According to r2SCAN+rVV10, the reaction GeH2(g) + H* → GeH3* (insertion in a surface bond) at a surface Si atom on (2×1) phase of H-covered Si(001) (2.36 nm² surface cell) has a d(Ge-Si) of the new bond, product of 2.37 Å and a d(Ge-H) of the new bond, product of 1.53 Å.